DFT results

the orthorhombic ZrTa(010) surface (space group Cmmm) (11.9 Å thick layer) was studied in r2SCAN+D3(BJ)-ATM+SOC, where its specific surface energy equals 1.9 J m-2.
The (010) surface of PdAuSn8 (space group C222) (17.4 Å film) was studied in PBE (remark: doubtful: it includes the strain energy of another functional's geometry), where its specific surface energy equals 0.5 J m-2.